Simulation summary

ordered InP$_{0.5}$As$_{0.5}$ in Pmn2$_{1}$, no. 31 by r2SCAN+D4+SOC → calculated energy band gap 0.44 eV
MoLuN$_{3}$ in Ama2, no. 40 by hybrid DFT (HSE06) → calculated energy band gap 2.03 eV
Ga$_{3}$Ir$_{4}$Si in P4/mmm, no. 123 by DFT (PBEsol) → volume 13.7 Å³ per atom
Al$_{2}$Mo$_{2}$Ti in P4/mbm, no. 127 by DFT-LDA → volume 14.9 Å³ per atom